Calculated properties

Electron transport in intermetallic YPd2Bi (Fm-3m) was studied in HSE06 + spin-orbit coupling, where its 900 K Seebeck coefficient when doped to 1e+18 carriers per cubic centimeter equals 12 uV/K, its 900 K Seebeck coefficient when doped to 1e+19 carriers per cubic centimeter equals 12 uV/K, its 900 K Seebeck coefficient when doped to 1e+20 carriers per cubic centimeter equals 8 uV/K and its 900 K Seebeck coefficient when doped to 1e+21 carriers per cubic centimeter equals -28 uV/K.
Cu2MgSiTeSe3 (Cm) was studied in r2SCAN, where its maximum longitudinal piezoelectric stress coefficient equals 0.19 C m⁻², its largest longitudinal piezoelectric charge coefficient equals 3.5 pC/N, its max. piezo charge constant d (shear mode) equals 5.1 pC/N, its magnitude of the hydrostatic piezoelectric coefficient d_h equals 0.6 pC/N, its longitudinal piezoelectric g constant maximised over direction equals 39.0 mV m/N and its maximum thickness-mode electromechanical coupling coefficient k_t² equals 0.4 %.
Ba3ErRu2O9 (P63/mmc) was studied in HSE06, where its high-frequency dielectric constant ε_∞ equals 5.62, its index of refraction (n) equals 2.37, its birefringence δ equals 0.521, its below-bandgap Fresnel reflectance equals 0.165 and its electronic polarizability equals 31.3 Å³ per formula unit.
Within r²SCAN + spin-orbit coupling, electron transport in m-MgB12C2 is found to have a largest ratio of power factor to scattering time at 300 K of 11 ×10¹⁰ W/(m K² s), a largest ratio of power factor to scattering time at 600 K of 33 ×10¹⁰ W/(m K² s) and a largest ratio of power factor to scattering time at 900 K of 62 ×10¹⁰ W/(m K² s).